DFT results

Crystal & Space group & System & Functional & Remark & Lowest value of q among the stable charge states [e] \\
\hline
1T-HfS$_2$ & P$\bar{3}$m1 & Co$_{\mathrm{Hf}}$ & r2SCAN+rVV10 with HSE06 band edges & a lower state may be missing; this method missed its lab check & -2 \\
polar orthorhombic ZrO$_2$ & - & Re$_{\mathrm{Zr}}$ & r2SCAN with HSE06 band edges & a further charge may be stable & -5 \\
Zn$_2$SnO$_4$ & P4$_1$22 & N$_{\mathrm{i}}$ & r2SCAN with HSE06 band edges & a lower state may be missing; a further charge may be stable; a charge may not be stable & -1 \\
anosovite-type Ta$_3$N$_5$ & - & Pt$_{\mathrm{Ta}}$, on the 8f site with 6 N neighbours at a mean 2.09 Å & r2SCAN with HSE06 band edges & a further charge may be stable; a charge may not be stable & -3 \\
zinc-blende CdTe & F$\bar{4}$3m & Pb$_{\mathrm{Cd}}$ & r2SCAN+rVV10 with HSE06 band edges & a further charge may be stable & 0.00 \\
In$_3$AlAs$_4$ & P$\bar{4}$3m & Ir$_{\mathrm{Al}}$, an ordered alloy & HSE & - & -1 \\
rock-salt PbS & - & Ni$_{\mathrm{i}}$ & r2SCAN+rVV10 with HSE06 band edges & a lower state may be missing; a further charge may be stable; this method missed its lab check & 0.00 \\
YAG (Y$_3$Al$_5$O$_{12}$) & - & Rh$_{\mathrm{Al}}$, on the 16a site with 6 O neighbours at a mean 1.92 Å & r2SCAN with HSE06 band edges & a further charge may be stable & -2 \\